{"formula": "Cd2SSe", "sg": "P63mc", "case": "using the Hg2SSe cell parameters", "xc": "PBEsol0", "calculated lowest direct band-gap energy E_dir [eV]": 1.974}